DFT results

According to PBEsol+D3, NaAuClI (Pmm2) has a harmonic average of the effective mass of holes over crystal directions of 1.162 m₀. According to RPBE, monoclinic sodium chromite (No. 12) has a harmonic average of the effective mass of holes over crystal directions of 2.372 m₀ and a largest single-site spin moment (m_max) of 2.623 μB. According to TASK, Mg2Cd2Se3Te (P3m1) has a harmonic average of the effective mass of holes over crystal directions of 0.580 m₀. According to DFT-PBE, monoclinic GeSi2N4 (No. 6) (-2.25% biaxial strain in the (010) plane) has a harmonic average of the effective mass of holes over crystal directions of 1.123 m₀ and a direction-averaged in-plane stress σ_ip (positive for tension) of -11.26 GPa. At the DFT (LDA) level, Cd8SSe7 (Pm) shows a harmonic average of the effective mass of holes over crystal directions of 0.165 m₀. At the DFT-PBE level, rhombohedral Sn2CdMgO6 (No. 146) (+2% biaxial strain in the (0001) plane, other dimensions held) shows a harmonic average of the effective mass of holes over crystal directions of 2.320 m₀. According to DFT-PBE, tetragonal Pb3STe2 (No. 139) has a harmonic average of the effective mass of holes over crystal directions of 0.160 m₀. At the LAK level, pyrochlore yttrium pyrogermanate (No. 227) (+2.4% uniaxial strain along [111]) shows a harmonic average of the effective mass of holes over crystal directions of 1.667 m₀. According to rev-vdW-DF2+U, orthorhombic Zr2SrBaO6 (No. 25) (remark: doubtful) has a harmonic average of the effective mass of holes over crystal directions of 1.372 m₀. At the DFT-PBEsol level, orthorhombic yttrium orthoaluminate (No. 74) shows a harmonic average of the effective mass of holes over crystal directions of 0.969 m₀. At the DFT-PBE level, orthorhombic GeSi3O8 (No. 65) (+1.6% biaxial strain in the (001) plane) shows a harmonic average of the effective mass of holes over crystal directions of 1.341 m₀. According to DFT-PBEsol, tetragonal bismuth oxysulfide (No. 139) (remark: doubtful) has a harmonic average of the effective mass of holes over crystal directions of 0.754 m₀. At the DFT (LDA) level, Mg2GeSiN4 (Pc) (+3% shear strain between [100] and [010]) shows a harmonic average of the effective mass of holes over crystal directions of 1.628 m₀, a strain-induced change in total energy of 2.375 meV/atom and a shear component of the stress tensor of 2.288 GPa. According to mBJ, AlNbO4 (P-4m2) (at 6 GPa) (remark: doubtful) has a harmonic average of the effective mass of holes over crystal directions of 1.200 m₀. At the r2SCAN+D3(BJ) level, monoclinic ScSbSeTe2 (No. 11) (-4.5% biaxial strain in the (001) plane, other dimensions held) shows a harmonic average of the effective mass of holes over crystal directions of 0.369 m₀, a strain-induced change in total energy of 40.21 meV/atom and a direction-averaged in-plane stress σ_ip (positive for tension) of -5.205 GPa. According to DFT (LDA), rhombohedral SnCd2GeO6 (No. 146) (+0.8% biaxial strain in the (0001) plane) (remark: doubtful) has a harmonic average of the effective mass of holes over crystal directions of 2.491 m₀.